First-principles data

1. short-circuited Al(111)/wurtzite ZnO(0001)/Al(111) capacitor, 8 cation planes thick, fcc Al strained to fit the film, single domain, at the interface that the polarization points away from: r²SCAN+rVV10 (remark: not checked against measurements; an electrode reconstructed; an interface reacted) out-of-plane separation Δz between the film's outermost cations and the electrode's terminating plane 2.90 Å, buckling Δz of the first electrode plane 2.21 Å, total Bader charge in the interface-side half of the electrode slab 23.59 e/nm², mean Bader charge on the outermost oxygen atoms of the film -1.74 e, maximum O–cation rumpling at the film's termination (positive for O outward) 3.12 Å
2. shorted parallel-plate capacitor made of (0001)-oriented WZ AlN and (001)-oriented, aluminum-terminated CoAl electrodes, 8 cation planes thick, CsCl-type CoAl strained to fit the film, abrupt single-domain model, at the interface that the polarization points away from: r²SCAN+rVV10 (remark: not checked against measurements) out-of-plane separation Δz between the film's outermost cations and the electrode's terminating plane 2.55 Å, buckling Δz of the first electrode plane 0.16 Å, total Bader charge in the interface-side half of the electrode slab 7.91 e/nm², mean Bader charge on the outermost nitrogen atoms of the film -2.41 e, maximum N–cation rumpling at the film's termination (positive for N outward) 0.72 Å